{"compound": "Li3In2Se4F", "space_group": "Cm", "method": "DFT-r2SCAN", "formation energy [eV per atom]": -1.45}
{"compound": "Sc2IrO5", "space_group": "P21/c", "method": "DFT-r2SCAN", "formation energy [eV per atom]": -2.65}
{"compound": "W2O3", "space_group": "R-3c", "method": "r²SCAN+U", "largest atomic moment [μB]": 1.28, "magnetisation [T]": 0.00}
{"compound": "GaSbO4", "space_group": "Pnc2", "system": "without spin polarization", "method": "DFT-r2SCAN", "volume [Å³ per atom]": 10.6}
{"compound": "FeCoGe2", "space_group": "C2/m", "method": "DFT-r2SCAN", "largest atomic moment [μB]": 2.66, "magnetisation [T]": 0.00, "size of the spin polarisation at Fermi level [%]": 0.00, "lead of parallel spins over the best other order [meV per magnetic atom]": -73}
{"compound": "Co3O2(TeO3)", "space_group": "P1", "method": "r²SCAN+U+rVV10", "magnetic moment [μB per atom]": 0.08}
{"compound": "Ti2Ni3Bi3", "space_group": "Cm", "method": "r²SCAN+rVV10", "volume [Å³ per atom]": 19.6}
{"compound": "ScIrH6", "space_group": "R-3m", "method": "DFT-r2SCAN", "remark": "the crystal is unstable", "mean energy to give off all its H2 [eV per molecule]": 0.07}
{"compound": "NaZnBi6", "space_group": "P21/m", "method": "DFT-r2SCAN", "volume [Å³ per atom]": 31.9}
{"compound": "GeBPO5", "space_group": "C2/c", "method": "r²SCAN+rVV10", "density [g/cm³]": 3.13, "energy above competing phases [meV/atom]": 58, "cohesive energy [eV/atom]": 5.71}
{"compound": "MgB2O4", "space_group": "Pccn", "method": "DFT-r2SCAN", "formation energy [eV per atom]": -2.74}
{"compound": "Sr4Sb2O9", "space_group": "P21/c", "method": "DFT-HSE06", "theoretical band gap [eV]": 3.37}
{"compound": "Li2FeF4", "space_group": "I4/mmm", "method": "r²SCAN+U", "remark": "the magnetic order is undecided", "magnetic moment [μB per atom]": 0.00}
{"compound": "NiSc2F10", "space_group": "C2/m", "method": "derived from VASP (r²SCAN) and from the RPA on formation and cohesion (on r²SCAN's orbitals)", "disagreement between the RPA's formation energy and the functional's [eV per atom]": 0.19}
{"compound": "L12 NbRh3", "system": "(2 1 1)-oriented surface", "method": "DFT-r2SCAN", "work function [eV]": 4.43}
{"compound": "AgNOF4", "space_group": "P4/ncc", "method": "DFT-r2SCAN", "theoretical least direct gap [eV]": 2.22}
{"compound": "InGa2Ge3", "space_group": "P6/mmm", "method": "DFT-r2SCAN", "magnetic moment [μB per atom]": 0.00}
{"compound": "NiTi7N8", "space_group": "Fm-3m", "method": "DFT-r2SCAN", "shear modulus [GPa]": 183, "Young's modulus [GPa]": 453}
{"compound": "Pt2O3", "space_group": "Cccm", "method": "DFT-r2SCAN", "formation energy [eV per atom]": -0.47}
{"compound": "CaCl2F12", "space_group": "P-3", "method": "DFT-HSE06", "theoretical band gap [eV]": 4.98}
{"compound": "SrZr(BO3)2", "space_group": "P-31c", "method": "DFT-r2SCAN", "magnetic moment [μB per atom]": 0.00}
{"compound": "NbSiO4", "space_group": "P21", "method": "DFT-r2SCAN", "density [g/cm³]": 3.98, "energy above competing phases [meV/atom]": 48, "cohesive energy [eV/atom]": 6.60}
{"compound": "CaMg6V5O12", "space_group": "Cm", "method": "r²SCAN+U", "gain of a spin spiral over the lowest collinear order [meV per magnetic atom]": 3.5, "twist of the spin spiral [° per nm]": 340, "period of the spin spiral [Å]": 11, "angle from collinear of the spiral's nearest spins that turn [°]": 81}
{"compound": "Co3Se4", "space_group": "C2/c", "system": "(1 0 0)-oriented surface", "method": "DFT-r2SCAN", "surface energy [J/m²]": 0.38}
{"compound": "Ge2S3F2", "space_group": "C2221", "method": "r²SCAN+rVV10", "density [g/cm³]": 3.48, "energy above competing phases [meV/atom]": 12, "cohesive energy [eV/atom]": 3.90}
{"compound": "FeNb5O14", "space_group": "P-1", "method": "DFT-r2SCAN", "shear modulus [GPa]": 53, "Young's modulus [GPa]": 142}
{"compound": "Cd3CoFeCr7S16", "space_group": "P63mc", "method": "DFT-r2SCAN", "magnetic moment [μB per atom]": 0.00}
{"compound": "Na3BiNi2O6", "space_group": "C2/m", "method": "r²SCAN+U", "formation energy [eV per atom]": -1.51}
{"compound": "TiNbSn2", "space_group": "P6/mmm", "method": "DFT-r2SCAN", "formation energy [eV per atom]": -0.20}
{"compound": "CuPd2F6", "space_group": "P21/c", "method": "DFT-r2SCAN", "density [g/cm³]": 5.48, "energy above competing phases [meV/atom]": 7, "cohesive energy [eV/atom]": 3.48}
{"compound": "Fe4SiAs3", "space_group": "P63/mmc", "method": "DFT-r2SCAN", "largest atomic moment [μB]": 2.39, "magnetisation [T]": 0.01, "size of the spin polarisation at Fermi level [%]": 0.00, "lead of parallel spins over the best other order [meV per magnetic atom]": -89}
{"compound": "Ti5C2S", "space_group": "Pmmn", "method": "DFT-r2SCAN", "remark": "the magnetic order is undecided", "largest atomic moment [μB]": 0.09, "magnetisation [T]": 0.02, "size of the spin polarisation at Fermi level [%]": 1, "lead of parallel spins over the best other order [meV per magnetic atom]": 2}